DFT results

Calculations on K2LiNbO4 (C2/m) with r2SCAN shifted to the HSE06 gap yield a refractive index for 589 nm light polarised at an angle of 32° to the a-axis of 1.72, a refractive index along the b axis at 589 nm of 1.73 and a refractive index at 589 nm at 31° to the c axis of 1.74.
Calculations on TlHoSe2 (R-3m) with r2SCAN+rVV10 shifted to the HSE06 gap yield an index of refraction at 589 nm for light polarized perpendicular to the c-axis of 2.97 and a refractive index nc at 589 nm of 3.11.
Calculations on NdZnAsO (P4/nmm) with r2SCAN shifted to the HSE06 gap yield an index of refraction at 589 nm for light polarized perpendicular to the c-axis of 3.35 and a refractive index nc at 589 nm of 3.05.
With r2SCAN shifted to the HSE06 gap, we obtain for vysotskite (PdS) (P42/m) an index of refraction at 589 nm for light polarized perpendicular to the c-axis of 4.60 and a refractive index nc at 589 nm of 5.39.
Calculations on C6H4Br2S3 (P2_1/c) with r2SCAN+rVV10 shifted to the HSE06 gap yield a refractive index for 589 nm light polarised at an angle of 11° to the a-axis of 1.94, a refractive index along the b axis at 589 nm of 1.95 and a refractive index at 589 nm at 23° to the c axis of 2.17.
With r2SCAN+U shifted to the HSE06 gap, we obtain for NaFeTi3O8 (Cm) a refractive index for 589 nm light polarised at an angle of 14° to the a-axis of 2.25, a refractive index along the b axis at 589 nm of 2.28 and a refractive index at 589 nm at 32° to the c axis of 2.32.
With r2SCAN shifted to the HSE06 gap, we obtain for AcGaRuO6 (P-31c) an index of refraction at 589 nm for light polarized perpendicular to the c-axis of 2.56 and a refractive index nc at 589 nm of 2.47.
With r2SCAN shifted to the HSE06 gap, we obtain for AmB4O8 (C2/c) a n (λ = 589 nm, E nearly ⊥ bc) of 2.29, a refractive index along the b axis at 589 nm of 2.47 and a refractive index at 589 nm at 8° to the c axis of 3.13.
With r2SCAN+rVV10 shifted to the HSE06 gap, we obtain for CsSbS2 (P21/c) a refractive index for 589 nm light polarised at an angle of 18° to the a-axis of 2.34, a refractive index along the b axis at 589 nm of 2.60 and a refractive index at 589 nm at 30° to the c axis of 2.81.
With r2SCAN+rVV10 shifted to the HSE06 gap, we obtain for Na2AsBr5 (C2) a refractive index along the b axis at 589 nm of 2.19, a refractive index for 589 nm light polarised at an angle of 33° to the a-axis of 2.23 and a refractive index at 589 nm at 10° to the c axis of 2.29.
Calculations on AgMgRhF6 (P-31c) with r2SCAN shifted to the HSE06 gap yield an index of refraction at 589 nm for light polarized perpendicular to the c-axis of 1.68 and a refractive index nc at 589 nm of 1.67.
With r2SCAN+rVV10 shifted to the HSE06 gap, we obtain for WSeS (tungsten sulfoselenide) (P-3m1) an index of refraction at 589 nm for light polarized perpendicular to the c-axis of 4.65 and a refractive index nc at 589 nm of 3.13.
With r2SCAN shifted to the HSE06 gap, we obtain for CaCrO4·H2O (Pbca) a refractive index along the a axis at 589 nm of 2.00, a refractive index along the b axis at 589 nm of 1.97 and a refractive index nc at 589 nm of 2.04.
With r2SCAN+rVV10 shifted to the HSE06 gap, we obtain for C3H10Br3NSn (P2_1) a refractive index at 589 nm at 22° to the c axis of 1.97, a refractive index along the b axis at 589 nm of 1.99 and a refractive index for 589 nm light polarised at an angle of 16° to the a-axis of 2.04.
Calculations on C15H15BF4N2 (P21) with r2SCAN+rVV10 shifted to the HSE06 gap yield a refractive index along the b axis at 589 nm of 1.71, a refractive index at 589 nm at 20° to the c axis of 1.87 and a refractive index for 589 nm light polarised at an angle of 34° to the a-axis of 2.02.
Calculations on C20H18F4N2NiO6 (P-1) with r2SCAN+rVV10 shifted to the HSE06 gap yield a refractive index for 589 nm light polarised at an angle of 43° to the a-axis of 1.53, a refractive index at 589 nm at 44° to the c axis of 1.73 and a n(589 nm) at 43° from the b axis of 1.78.